First-principles data

[r2SCAN] sulvanite copper niobium selenide(311) (space group P-43m, no. 215) (remark: may be polar): γ_surf = 0.6 J m-2
[r2SCAN] ilmenite silver metaantimonate: density = 6.66 g/cm^3, energy above the convex hull of competing phases = 16 meV atom⁻¹, E_coh = 3.89 eV atom⁻¹
[r2SCAN] In4Pt4Dy (space group P63/mmc, no. 194) (remark: 4f moments left out): magnetic moment per atom = 0.0 Bohr magnetons per atom
[r2SCAN] Mo3In17MnO36 (space group P1, no. 1): enthalpy of formation = -1.9 eV atom⁻¹
[RPBE] miassite (Rh17S15), (100) facet: DFT (RPBE) adsorption energy for O* = 1.09 eV, RPBE E_ad(OH) = 0.08 eV, O adsorption energy minus OH adsorption energy (RPBE) = 1.01 eV
[r2SCAN] bismuth diselenide (BiSe2) (space group C2/m, no. 12): vertical energy spacing from the valence band edge to the next band below = 0.25 eV
[r2SCAN] Zr2Y2N3 (space group C2/m, no. 12), C_i center: binding energy of a single interstitial C atom = 1.42 eV, relaxation volume of one C interstitial = -1.7 Å^3, change in total magnetic moment of the cell on adding one C atom = 0.00 μ_B
[r2SCANh] Be2MgTe3 (space group Cmc21, no. 36): atomic volume = 26 Å^3/atom
[r2SCAN] NiNbP(013) (space group Pnma, no. 62), spin polarization neglected: electron work function = 4.3 eV
[r2SCAN] AgCsTe3 (space group C2/c, no. 15): magnetic moment per atom = 0.0 Bohr magnetons per atom
[r2SCAN] SmNiGa4 (space group Cmcm) (remark: 4f moments left out): magnetic moment per atom = 0.0 Bohr magnetons per atom
[r2SCAN] CoMo2B2(112) (space group Immm, no. 71): r2SCAN-calculated adsorption energy E_ads for H2O = -0.83 eV, r2SCAN-calculated adsorption energy E_ads for NH3 = -1.20 eV, ΔE_ad(H2O) − ΔE_ad(NH3) from DFT with r²SCAN = 0.371 eV